Simulation summary

Pu(HF₂)F₂ [Cmcm, No. 63] was studied in r²SCAN, where its formation energy relative to the convex hull equals 54 meV per atom, its cohesive energy Ec equals 4.81 eV atom⁻¹, its mass per unit volume equals 6.38 g cm⁻³ and its SOC-corrected formation energy equals -3.272 eV atom⁻¹. Y₃NiAlS₇ [P6₃, No. 173] was studied in r²SCAN, where its occupation n_4d per Y atom equals 1.7, its occupation n_3d per Ni atom equals 8.5, its occupied Ni 3d band center relative to the valence band maximum equals -2.22 eV, its occupation n_3p per Al atom equals 1.6, its occupation n_3p per S atom equals 4.8 and its occupied S 3p band center relative to the valence band maximum equals -2.50 eV. C₁₇H₁₂O₄ [P1̄, No. 2] was studied in r²SCAN+rVV10, where its atomic volume equals 9.6 Å³/atom. Within r²SCAN, SrAg₆O₄ [Pnna, No. 52] is found to have a mean Bader charge on silver atoms of 0.46 e, a mean Bader charge on strontium atoms of 1.62 e and a mean Bader charge on oxygen atoms of -1.10 e. EuMnRhGe₂ [I4̄m2, No. 119] was studied in r²SCAN, where its electric field gradient Vzz at Eu equals -4.46 ×10²¹ V/m², its quadrupole asymmetry parameter for europium equals 0.24, its Eu quadrupolar coupling constant CQ (absolute value) equals 97.3 MHz, its highest pure quadrupole resonance frequency of europium equals 28.9 MHz, its electric field gradient Vzz at Mn equals -0.92 ×10²¹ V/m² and its quadrupole asymmetry parameter for manganese equals 0.45. Within r²SCAN, TiMnRh2 [P4/mmm] is found to have an ε2 at 0.5 eV excluding the intraband (Drude) term of 32, an ε2 at 0.75 eV excluding the intraband (Drude) term of 36, an ε2 at 1 eV excluding the intraband (Drude) term of 54, an ε2 at 1.25 eV excluding the intraband (Drude) term of 42, an ε2 at 1.5 eV excluding the intraband (Drude) term of 30 and an ε2 at 2 eV excluding the intraband (Drude) term of 23. Within HSE06, YGaF₆ [Fm3̄m, No. 225] is found to have a calculated minimum direct band gap of 9.03 eV and a calculated band gap including spin-orbit coupling of 9.02 eV. Within HSE06, C16H12Cl2OS [P21] is found to have a calculated VBM–CBM gap of 2.15 eV. K₃Ta₂AsS₁₁ [Cc, No. 9] was studied in r²SCAN, where its 11 component of the elastic stiffness tensor in Voigt notation equals 42.2 GPa, its 12 component of the elastic stiffness tensor in Voigt notation equals 9.5 GPa, its 13 component of the elastic stiffness tensor in Voigt notation equals 16.6 GPa, its 22 component of the elastic stiffness tensor in Voigt notation equals 24.5 GPa, its 23 component of the elastic stiffness tensor in Voigt notation equals 9.4 GPa and its 33 component of the elastic stiffness tensor in Voigt notation equals 27.4 GPa. Within r²SCAN, TiNbVSn [F4̄3m, No. 216] is found to have a 11 component of the elastic stiffness tensor in Voigt notation of 185 GPa, a 12 component of the elastic stiffness tensor in Voigt notation of 110 GPa and a 44 component of the elastic stiffness tensor in Voigt notation of 82.2 GPa. RbTlCeF6 [P42nm] was studied in r²SCAN + spin-orbit coupling, where its electronic band gap at the r2SCAN+SOC level equals 2.16 eV. Na₄YPu₃S₈ [R3̄m, No. 166] was studied in r²SCAN, where its density of states effective mass for electrons equals 17 m₀, its effective DOS Nc (T = 300 K) equals 1.7e+21 per cm³, its splitting between the lowest CB and the next like-spin CB equals 0.00 eV, its separation between the spin-up and spin-down conduction band minima equals 0.83 eV, its effective mass of a hole (m*h) equals 49 m₀ and its mdh* equals 17 m₀. Within r²SCAN, PdSb2 [Pnnm] is found to have an occupation n_4d per Pd atom of 9.2, an occupied Pd 4d band center relative to the Fermi level of -4.00 eV, an occupation n_5s per Sb atom of 1.7, an occupied Sb 5s band center relative to the Fermi level of -9.42 eV, an occupation n_5p per Sb atom of 3.2 and an occupied Sb 5p band center relative to the Fermi level of -3.19 eV. Sr2RhIr3Ge4 [P-4m2] was studied in r²SCAN, where its CIE 1976 lightness equals 78, its colour parameter a* equals 5, its colour coordinate b* equals 1 and its C*ab equals 5. Ac₂AgPuO₈ [P1̄, No. 2] was studied in r²SCAN, where its formation energy relative to the convex hull equals 62 meV per atom, its cohesive energy Ec equals 5.47 eV atom⁻¹, its mass per unit volume equals 8.18 g cm⁻³ and its SOC-corrected formation energy equals -2.522 eV atom⁻¹. Within r²SCAN+rVV10 shifted to the HSE06 gap, BaCuBr₄ [I4̄m2, No. 119] is found to have an index of refraction at 589 nm for light polarized perpendicular to the c-axis of 2.73 and a c-axis refractive index at 589 nm of 1.70.